Calculated properties

Crystal; Symmetry; System; Functional; C_Q(¹¹B) [MHz]; Asymmetry of the EFG tensor; net unpaired spin inside the atomic Voronoi polyhedron [electrons]; PAW-sphere s spin population of the atom [electrons]; N_p↑ − N_p↓ in the atom's PAW sphere [electrons]
BN; No. 216; O-for-N substitution paired with a B-site vacancy, charge 0, spin 1, about C3v symmetry, nucleus: B with 4 N at 1.52 to 1.58 Å, 1.52 Å from the atom with the most spin, mean of 6 alike; HSE06; -0.43; 0.52; -0.003; -0.003; -0.008